aqueous [In(C6H18N4)(H2O)2]³⁺, distorted octahedral, singlet, ligand bound by 4 amine N; ligand, in any protonation state: triethylenetetramine; ωB97M-V/SMD//B3LYP-D4 with no outer waters; intrinsic atomic orbital (IAO) charge of the In atom 1.51 e; intrinsic atomic orbital charge on the triethylenetetramine ligand 1.14 e; average net charge per water ligand from IAO population analysis 0.18 e; partial charge on the most positive H atom from intrinsic atomic orbital analysis 0.441 e